- Ru(0001), with a full layer of H in fcc hollows, C atom (in C8H23N2Si; bonded to 3 H and C; 3.9 Å above the adsorbate-free surface's top heavy atom; one of 2 alike) of reacted SiH2(NEt2)2 (turned into C8H23N2Si (with H from the slab, on Ru)), coverage 0.63 per nm²: r²SCAN+rVV10 (remark: other products may be lower) d(C–H) 1.09 Å, bond distance R(C–C) 1.52 Å
- added Bi atom in a-Ta<sub>2</sub>N, largest interstitial voids as initial sites, relaxed, arithmetic mean over sites: RPBE on r²SCAN geometries (remark: the same calculation in r2SCAN missed its lab check; a learned potential made the glass; an estimate, as the glass settled further at some sites; single hops understate the barrier to diffusion) dissolution energy at the saddle point of the lowest-barrier hop, relative to bulk Bi 3.93 eV
- cobalt disilicide (space group Fm-3m), free-standing 1.13 nm thick (110) film, 6-atomic-layer slab, ordered Cl adsorption on the top side at a coverage of 5 × 10¹⁴ atoms/cm²: PBEsol on rescaled r²SCAN geometries (remark: this method missed its lab check on elements' work functions) (Φ<sub>top</sub> + Φ<sub>bottom</sub>)/2 4.92 eV
- amorphous Ga-Zn-O with Ga:Zn = 2:1, H on metal at an O vacancy holding one H (charge +1): LAK on r²SCAN geometries (remark: such values missed their lab check, which had only other elements; a learned potential made the glass; some sites include a lasting rearrangement of the glass) unsigned quadrupolar coupling C_Q of the ²H nucleus, average of 25 sites 0.075 MHz, lowest absolute value of C_Q(²H) across 25 sites 0.055 MHz, maximum magnitude of the ²H quadrupolar coupling constant C_Q over 25 sites 0.099 MHz, standard deviation (1σ) of the magnitude of the ²H quadrupolar coupling constant C_Q over 25 sites 0.009 MHz, mean absolute value of C_Q(H-2) over the 6 sites bonded to 1 Ga 0.074 MHz, mean absolute value of C_Q(H-2) over the 8 sites bonded to 2 Ga 0.073 MHz
- monoclinic zirconia, fluorine substituting for oxygen adjacent to titanium substituting for zirconium, most stable configuration of each charge state: DFT (r2SCAN) (remark: not checked against measurements) acceptor ionization energy (−/0) 3.98 eV, dε(0/-1)/dP, referenced to the VBM 27 meV/GPa, d[E<sub>C</sub> − ε(0/-1)]/dP -26 meV/GPa
- O diffusion toward the bulk at the Si-terminated TaSi<sub>2</sub>(10-12) surface, O overlayer of areal density 4.9 nm⁻² (5 atoms per cell), most weakly held atom penetrating from its optimal site no more than 2.15 Å beneath the surface to its optimal site 2.15 to 4.3 Å beneath it, remainder left adsorbed: RPBE on rescaled rev-vdW-DF2 geometries (remark: not checked against measurements; not the effective barrier, as the route passes a lower minimum that would trap the atom) E<sub>TS</sub> − E<sub>IS</sub> without zero-point energy 2.31 eV
- α-cristobalite SiO2(101) with 4.9 single silanols per nm², reaction O-SnI3* + H2O → O-SnI2(OH)* + HI (co-reactant's ligand exchange; following O-H* + SnI4 → O-SnI3* + HI; the grafted Sn is bonded to one O of the surface), 1.63 nm² cell: HSE06-D3(BJ)//r²SCAN+rVV10 theoretical initial band gap E<sub>g</sub> of the thin slab with its surface states 3.79 eV, E<sub>HOMO</sub> − E<sub>vac</sub> of the slab before the reaction step -7.63 eV, slab LUMO energy relative to vacuum before the reaction step -3.85 eV, theoretical thin-slab E<sub>g</sub> including surface states after reaction and desorption of any gaseous byproduct 4.33 eV, E<sub>HOMO</sub> − E<sub>vac</sub> of the slab after the reaction step with any gaseous product removed -7.90 eV, energy of the slab's lowest unoccupied state relative to the vacuum level after reaction and removal of any gas-phase product -3.57 eV
- polar orthorhombic (Pca21) HfO2 with Ba on 3.12% of the cation sites and Mo on 3.12% of the cation sites, stress-free, one quasi-random Hf30BaMoO64 cell, single domain, axis 1 the long one and 3 along the polarization as counted from fluorite: DFT (LDA) (remark: not checked against measurements; uncertain, as one strain is very soft; functionals disagree widely) d<sub>33</sub> -3.2 pm/V